Calculated properties

1. freestanding ZrO2 membrane with (011) faces and 4 cation layers, derived from the polar oIII polymorph (Pca2_1), bulk polarization along c, pristine surfaces, named by the polarization of the unrelaxed slab: r2SCAN+rVV10 (remark: not checked against measurements; the film left that phase as it relaxed, and what it became depends on the search) slab energy in excess of the bulk crystal divided by the total area of both surfaces 1.418 J m-2, E_rel (reference: bulk monoclinic P21/c) 871.9 meV per cation, vacuum level offset ΔE_vac (positive polar face minus negative polar face) 0.00 eV